Calculated properties

Zn2Cd5Te7 (R3m), Se-on-Te substitution (Se_{Te}) (site 5 of 7), 1 of 21 replaced | DFT (r2SCAN) | theoretical largest E_g near the Fermi energy: 1.120 eV | theoretical highest occupied to lowest unoccupied eigenvalue gap: 1.120 eV
MnBi2S4 (P-1), Fe substituting for Mn (site 2 of 2), 1 in 4 | r2SCAN+rVV10 (remark: not the ground state; doubtful: it includes the strain energy of another functional's geometry) | substitution energy: 1.5 eV
Cd2Pb4TeSSe4 (C2) | WC (remark: doubtful: the gap is so narrow that the bands may be inverted) | effective mass of electrons: 0.17 m₀
GaIn2Te2Se (I4mm) | DFT (r2SCAN) | lattice parameter a: 4.277 angstrom | unit-cell edge length c: 17.77 angstrom | density ρ: 6.471 g/cm3 | mean NN distance: 2.886 angstrom | minimum atomic pair distance r_min: 2.795 angstrom
Mo2ZrHfO10 (P-1) | DFT (PBEsol) (remark: doubtful: it relaxed to a cell whose proportions differ from the given one's by over 8%) | bulk modulus B_0: 38 GPa
Zn2Ag2Ca (I4/mmm), neutral vacancy on the Ag sublattice (V_{Ag}), calculated in a cell of 25 atoms | hybrid DFT (HSE06) | density of states within about 0.4 eV of the Fermi energy: 0.382 states/eV per atom
Ruddlesden-Popper Sr3Fe2O6 (I4/mmm), Cd substituting for Fe, 1 in 8 | DFT (r2SCAN) (remark: not the ground state) | density of states within about 0.4 eV of the Fermi energy: 0.106 states/eV per atom | total spin moment m_s of the cell: 33.62 Bohr magnetons | maximum local spin moment: 3.782 Bohr magnetons
HgZn3S4 (R3m), neutral Hg vacancy (site 2 of 2), 48-atom cell | DFT (r2SCAN) | average nearest-neighbor outward relaxation at the defect site: -0.268 angstrom | greatest distance moved by any host atom: 0.295 angstrom
CrRbSe2 (R-3m), (11-20) surface plane, 3.8 Å thick film | DFT (r2SCAN) | work function: 3.5 eV
HgPbO3 (R-3) | HSE03 | theoretical highest occupied to lowest unoccupied eigenvalue gap: 0.000 eV
AlBiAg2S4 (Pmn21), P-on-S substitution (P_{S}) (site 1 of 3), 6.25% P substitution | revM11 (remark: doubtful: a hybrid seldom loses a moment, so this one has probably kept a false state from its start) | theoretical largest E_g near the Fermi energy: 3.732 eV | theoretical highest occupied to lowest unoccupied eigenvalue gap: 0.000 eV | total spin moment m_s of the cell: 0.000 Bohr magnetons | maximum local spin moment: 0.000 Bohr magnetons
Mo3Nb2Ta (Cmmm), (0 1 0) surface plane, 6.9 Å thick film | HISS+SOC | density of states within about 0.2 eV of the Fermi energy: 0.694 states/eV per atom